First-principles data

compound	symmetry	case	method	remark	result
GaS	P63/mmc	started as NiAs type	rev-vdW-DF2	-	DOS within ~0.2 eV of EF 0.293 states/eV per atom; mean Fermi speed 8.074 10⁵ m/s; relative energy E_rel (reference: R3̄m structure) 255.7 meV/atom
MnFe₂Pt₃	P4/mmm	-	PBEsol+DMFT	not the ground state	largest persistent d-electron local moment in the paramagnet 3.854 μB; maximum short-time (τ = 0) d-shell moment 3.972 μB
Al₂B₃N₅	R3m	under 10 GPa pressure	r2SCAN	without LO-TO splitting	highest Γ-point phonon frequency 1258 cm-1
Rb₂AgRhH₆	P3̄m1	-	PET-OMAD-S (machine-learned potential)	without LO-TO splitting	highest Γ-point phonon frequency 1827 cm-1
rock-salt PbSe	-	under biaxial strain of +2.4% in the (110) plane, other dimensions fixed	GFN1-xTB (tight binding)	-	E_strain 20.25 meV/atom; avg. in-plane stress (+ = tension) 4.939 GPa
HfIrSn	F-43m	-	PBEsol	-	DOS within ~0.2 eV of EF 1.312 states/eV per atom; mean Fermi speed 2.629 10⁵ m/s; isotropic shear modulus μ (Hill approximation) 47.77 GPa; Hill Young's modulus EH 130.4 GPa; C11 235.3 GPa; C12 123.7 GPa
HfSnO₄	C2/c	under biaxial strain of +1.5% in the (100) plane, other dimensions fixed	MACE-MPA-0 (machine-learned potential)	-	E_strain 6.315 meV/atom; avg. in-plane stress (+ = tension) 5.532 GPa
Cr₃Co₄Zn	R3̄m	-	rev-vdW-DF2	-	magnetization M 1.00 μB/atom
CuPS₃	P4₂/mnm	under 8 GPa pressure	r2SCAN	-	static k value 9.5
CrB	Pnma	-	r2SCAN	-	lowest optical phonon frequency at Γ (imaginary shown as negative) 228.6 cm-1
HgZnSe₂	P4̄m2	under 1.5 GPa pressure	LDA	-	computed band gap 0.00 eV
Cs₂MgCdAs₂	P4̄m2	-	HSE06	-	cell parameter a 4.643 Å; c-axis lattice parameter 8.881 Å; mass density 4.790 g/cm3; mean NN distance 3.063 Å; mean separation ⟨d⟩ between arsenic and its 4 closest neighbors 2.778 Å
B₅PAs₃Sb	R3m	-	r2SCAN	-	mass density 5.066 g/cm3; mean NN distance 2.054 Å; cell parameter a 3.419 Å; c-axis lattice parameter 41.92 Å; ⟨dNN⟩ (B site, 4-fold coordination) 2.096 Å
BeCu₂Cl₄	I4̄2m	under 16 GPa pressure	r2SCAN	-	V/N 15.4 Å^3/atom
BaPdO₃	P6₃mc	-	PBEsol	-	static k value 15.0
In₂Ga₃BP₆	Pmm2	-	r2SCAN	without LO-TO splitting	highest Γ-point phonon frequency 617 cm-1
Sr₄ZnCdBi₄	Cm	-	r2SCAN	-	minimum first-shell distance around Cd 2.935 Å; maximum first-shell bond length around cadmium 3.084 Å
K₂MgGeS₄	I4̄2m	-	HSE06	doubtful: it includes the strain energy of another functional's geometry	formation enthalpy -1.15 eV atom⁻¹
full-Heusler Co₂MnSb	-	under 6 GPa pressure	r2SCAN	-	V/N 12.9 Å^3/atom
Li₂HgSe₂	I4/mmm	-	PET-OMat-S (machine-learned potential)	-	formation enthalpy -0.73 eV atom⁻¹
In2Ga3As4Sb	R3m	+2% biaxial strain in the (0001) plane, other dimensions held	PET-OMAD-S (machine-learned potential)	-	E_strain 7.496 meV/atom; avg. in-plane stress (+ = tension) 2.203 GPa
Mg₂CdZn₃S₆	P3m1	-	LDA	-	formation enthalpy -0.93 eV atom⁻¹
Cu₄TiTe₄	I4̄2m	-	r2SCAN	-	cell parameter a 5.956 Å; c-axis lattice parameter 12.06 Å; mass density 6.308 g/cm3; mean NN distance 2.570 Å; minimum first-shell distance around Cu 2.549 Å; maximum first-shell bond length around copper 2.851 Å
Fe₂CoPtNi₂	P4mm	-	HISS	doubtful: the cell isn't fully relaxed	magnetization M 1.74 μB/atom